Computed values

## T-phase HfSe2 homobilayer with parallel AA stacking, stacking order: bottom → top, anions: uppercase
optB86b-vdW results
remark: not checked against measurements
rigid-layer shear mode frequency: 15.3 1/cm
rigid-layer LBM frequency: 28.0 1/cm

## an antiparallel bilayer of MoS2 in AbA BaB stacking, sites lettered from the bottom, anions in capitals
optB86b-vdW results
remark: not checked against measurements
rigid-layer shear mode frequency: 21.8 1/cm
rigid-layer LBM frequency: 38.0 1/cm

## a bilayer of α-In2Se3 (fourfold side up) on α-In2Se3 (fourfold side down) in AbBcA CaBbC stacking, sites lettered from the bottom, anions in capitals
rev-vdW-DF2 results
remark: not checked against measurements
rigid-layer shear mode frequency: 11.3 1/cm
rigid-layer LBM frequency: 22.5 1/cm

## bilayer of WSSe (S-W-Se from the bottom) on WSSe (Se-W-S from the bottom) in AbA BaB stacking, stacking order: bottom → top, anions: uppercase
optB86b-vdW results
remark: not checked against measurements
rigid-layer shear mode frequency: 15.5 1/cm
rigid-layer LBM frequency: 28.5 1/cm

## AbC BcA stacking configuration of parallel bilayer SnSe2, stacking order: bottom → top, anions: uppercase
rev-vdW-DF2 results
remark: not checked against measurements
rigid-layer shear mode frequency: 11.8 1/cm
rigid-layer LBM frequency: 25.2 1/cm

## antiparallel bilayer of WSe2 in AbA BaB stacking, stacking order: bottom → top, anions: uppercase
optB86b-vdW results
remark: not checked against measurements
rigid-layer shear mode frequency: 15.6 1/cm
rigid-layer LBM frequency: 26.3 1/cm